Computed values

| Formula | Symmetry | Method | Remark | Formation energy from the elements [eV/atom] |
|---|---|---|---|---|
| tetragonal NbZrSb | I4/mmm, tetragonal | DFT-PBEsol | - | -0.58 |
| orthorhombic CaSr₂BaS₄ | Cmmm, orthorhombic | GAM | - | -1.82 |
| orthorhombic AlPtMo₅Ti | Pmm2, orthorhombic | rev-vdW-DF2 | doubtful: it includes the strain energy of another functional's geometry | -0.24 |
| triclinic Ir₄SbAs₃Te₄ | P1, triclinic | DFT-r2SCAN | doubtful: two programs disagree under PBEsol | -0.50 |